Simulation summary

HSE06+D3 run on Lu2CCl2 (space group R-3m), sheet, 1 layer finished: mean distance to the closest neighbouring atom = 2.554 Å, vertical height h between the lowest and highest atoms = 6.051 Å, lattice parameter along the a axis = 3.606 Å
DFT-r2SCAN run on TaVMo(100) surface (space group P4/nmm, No. 129), thickness t = 4.7 Å finished: mean distance to the closest neighbouring atom = 2.529 Å, separation of the film's two opposite outermost atomic planes = 2.951 Å, minimum atomic pair distance r_min = 2.410 Å
DFT-r2SCAN run on Pd(0001) surface (space group R-3m, No. 166), thickness t = 20.4 Å finished: mean distance to the closest neighbouring atom = 2.749 Å, separation of the film's two opposite outermost atomic planes = 18.27 Å, minimum atomic pair distance r_min = 2.749 Å
DFT-r2SCAN run on RhBiSe(001) surface (space group P213, No. 198), thickness t = 6.3 Å finished: mean distance to the closest neighbouring atom = 2.526 Å, separation of the film's two opposite outermost atomic planes = 4.400 Å, minimum atomic pair distance r_min = 2.457 Å
DFT-r2SCAN run on Pd7CuAs2(100) surface (space group I4/mmm, No. 139), thickness t = 5.9 Å finished: mean distance to the closest neighbouring atom = 2.496 Å, separation of the film's two opposite outermost atomic planes = 4.037 Å, minimum atomic pair distance r_min = 2.432 Å
DFT-HSE06 run on RbSbS2(001) surface (space group P-1, No. 2), thickness t = 11.5 Å finished: mean distance to the closest neighbouring atom = 2.626 Å, separation of the film's two opposite outermost atomic planes = 9.723 Å, minimum atomic pair distance r_min = 2.334 Å
DFT-r2SCAN run on LaFeAl4(001) surface (space group Pmma, No. 51), thickness t = 20.7 Å finished: mean distance to the closest neighbouring atom = 2.554 Å, separation of the film's two opposite outermost atomic planes = 19.19 Å, minimum atomic pair distance r_min = 2.300 Å
DFT-r2SCAN run on Ti2Al(10-10) surface (space group P-62m, No. 189), thickness t = 13.0 Å finished: mean distance to the closest neighbouring atom = 2.753 Å, separation of the film's two opposite outermost atomic planes = 11.65 Å, minimum atomic pair distance r_min = 2.711 Å
DFT-r2SCAN run on Ti2Fe (space group I4/mmm), (110) surface, 12.5 Å film finished: mean distance to the closest neighbouring atom = 2.466 Å, separation of the film's two opposite outermost atomic planes = 10.44 Å, minimum atomic pair distance r_min = 2.408 Å
DFT-HSE06 run on Pb5SSe3Te (space group Cm), (010) surface, 4.3 Å film finished: mean distance to the closest neighbouring atom = 2.807 Å, separation of the film's two opposite outermost atomic planes = 2.490 Å, minimum atomic pair distance r_min = 2.709 Å
DFT-PBEsol run on TiNiSi2, slab cut parallel to the (100) plane, thickness t ≈ 11 Å (ordered-cell indices), Zr substitution at the outermost Ti sites finished: mean distance to the closest neighbouring atom = 2.410 Å, vertical height h between the lowest and highest atoms = 9.169 Å, first-neighbor distance from a substitutional site to the film's host atoms = 2.686 Å
DFT-r2SCAN run on SrCa2Al (space group P4mm), (110) surface, 5.4 Å film finished: mean distance to the closest neighbouring atom = 3.316 Å, separation of the film's two opposite outermost atomic planes = 3.010 Å, minimum atomic pair distance r_min = 3.071 Å
DFT-PBEsol run on LaAu2ZnAl, (100) film, about 8 Å thick, with Ga for the outermost Al finished: mean distance to the closest neighbouring atom = 2.656 Å, vertical height h between the lowest and highest atoms = 6.535 Å, first-neighbor distance from a substitutional site to the film's host atoms = 2.509 Å
DFT-r2SCAN run on La2IrPd(010) surface (space group Amm2, No. 38), thickness t = 5.9 Å finished: mean distance to the closest neighbouring atom = 2.780 Å, separation of the film's two opposite outermost atomic planes = 4.168 Å, minimum atomic pair distance r_min = 2.470 Å
DFT-r2SCAN run on Ir3Ni (space group I4/mmm), (100) surface, 3.7 Å film finished: mean distance to the closest neighbouring atom = 2.507 Å, separation of the film's two opposite outermost atomic planes = 1.807 Å, minimum atomic pair distance r_min = 2.507 Å
DFT-r2SCAN run on Pd2NiAu(110) surface (space group P4/mmm, No. 123), thickness t = 3.9 Å finished: mean distance to the closest neighbouring atom = 2.552 Å